Calculated properties

Calculations on S on As's site next to interstitial H in zinc-blende GaAs (F-43m) (charge +1, spin 1/2, about C3v symmetry, nucleus: As with 4 Ga at 2.42 to 2.46 Å, 3.64 Å from the atom with the most spin, mean of 3 alike) with PBEsol on HSE06 geometries (remark: this charge is never the stable one) yield a ⁷⁵As nuclear quadrupole coupling constant of 10.2 MHz and a spin density integrated over the atom's Voronoi cell of 0.007 electrons.